Calculated properties

amorphous SiO2 film surface with an areal OH density of 4.1/nm², methoxo(methyl)bis(methylcyclopentadienyl)hafnium adsorbed on a full inhibitor layer of bis(dimethylamino)dimethylsilane (bound by SiMe2(NMe2)2 + H* → SiC4H12N* + C2H7N; 2.1 per nm²), less one molecule per cell,, cell footprint 1.45 nm² / transition-state theory on HSE06-D3(BJ)//r²SCAN+rVV10 (remark: not checked against measurements; one patch of a glass that a learned potential made; the reference layer relaxed to a lower form; the slab has a lower form; with estimated vibrations) / Arrhenius activation energy for molecular desorption (250 °C): 0.91 eV / log10(k_des/s⁻¹) for molecular desorption at 150 °C: 7.8 / log10(k_des/s⁻¹) for molecular desorption at 250 °C: 10.0 / log10(k_des/s⁻¹) for molecular desorption at 350 °C: 11.3
clean (0001) surface of ruthenium, AlCl3 adsorbed, cell footprint 1.01 nm² / transition-state theory on r²SCAN+rVV10 / Arrhenius activation energy for molecular desorption (250 °C): 2.54 eV / log10 of the pre-exponential for desorption of the adsorbed molecule without reaction, in s⁻¹, at 250 °C: 16.5 / log10(k_des/s⁻¹) for molecular desorption at 150 °C: -13.8 / log10(k_des/s⁻¹) for molecular desorption at 250 °C: -8.0 / log10(k_des/s⁻¹) for molecular desorption at 350 °C: -4.1 / log10(k_des/s⁻¹) for molecular desorption at 450 °C: -1.3
clean (110) surface of tungsten, MoOCl4 adsorbed on a full inhibitor layer of trimethoxy(propyl)silane (bound by Si(nPr)(OMe)3 → SiC5H13O2* + CH2O* + ½ H2; 2.0 per nm²), less one molecule per cell,, cell footprint 1.48 nm² / transition-state theory on optB88-vdW//r²SCAN+rVV10 (remark: not checked against measurements; the reference layer relaxed to a lower form; with estimated vibrations) / Arrhenius activation energy for molecular desorption (400 °C): 5.75 eV / log10(k_des/s⁻¹) for molecular desorption at 250 °C: -37.5 / log10(k_des/s⁻¹) for molecular desorption at 400 °C: -25.1 / log10(k_des/s⁻¹) for molecular desorption at 550 °C: -17.3
a-Si3N4 with 4.3 NH2/nm² and 4.3 NH/nm², bis(2,4-dimethylpentadienyl)ruthenium adsorbed on a full inhibitor layer of acetylacetone (enol) (bound by Hacac + NH2* → C5H7O2* + NH3; 3.4 per nm²), less one molecule per cell,, cell footprint 1.16 nm² / transition-state theory on HSE06-D3(BJ)//r²SCAN+rVV10 (remark: not checked against measurements; one patch of a glass that a learned potential made; the slab has a lower form; with estimated vibrations) / Arrhenius activation energy for molecular desorption (250 °C): 0.70 eV / log10(k_des/s⁻¹) for molecular desorption at 150 °C: 10.6 / log10(k_des/s⁻¹) for molecular desorption at 250 °C: 12.2
amorphous Al2O3 film surface with an areal OH density of 7.2/nm², W(CO)6 adsorbed on a full inhibitor layer of (dimethylamino)trimethylsilane (bound by SiMe3(NMe2) + H* → SiC3H9* + C2H7N; 2.7 per nm²), less one molecule per cell,, cell footprint 1.11 nm² / transition-state theory on ωB97M-V//r²SCAN+rVV10 (remark: not checked against measurements; one patch of a glass that a learned potential made; the slab has a lower form; with estimated vibrations) / Arrhenius activation energy for molecular desorption (250 °C): 0.65 eV / log10(k_des/s⁻¹) for molecular desorption at 150 °C: 8.8 / log10(k_des/s⁻¹) for molecular desorption at 250 °C: 10.3 / log10(k_des/s⁻¹) for molecular desorption at 350 °C: 11.3
clean (111) surface of copper, 3-hexyne adsorbed, cell footprint 0.88 nm² / transition-state theory on optB88-vdW//r²SCAN+rVV10 (remark: not checked against measurements) / Arrhenius activation energy for molecular desorption (250 °C): 1.32 eV / log10(k_des/s⁻¹) for molecular desorption at 150 °C: 3.0 / log10(k_des/s⁻¹) for molecular desorption at 250 °C: 6.0 / log10(k_des/s⁻¹) for molecular desorption at 350 °C: 8.0 / log10(k_des/s⁻¹) for molecular desorption at 450 °C: 9.4
clean TiN(100), bis(cyclopentadienyl)ruthenium adsorbed on a full inhibitor layer of 3-hexyne (bound by hexyne → C6H9* + ½ H2; 2.8 per nm²), cell footprint 1.78 nm² / transition-state theory on optB88-vdW//r²SCAN+rVV10 (remark: not checked against measurements; its electronic state is in doubt; with estimated vibrations) / Arrhenius activation energy for molecular desorption (250 °C): 0.66 eV / log10(k_des/s⁻¹) for molecular desorption at 150 °C: 8.4 / log10(k_des/s⁻¹) for molecular desorption at 250 °C: 9.9 / log10(k_des/s⁻¹) for molecular desorption at 350 °C: 10.9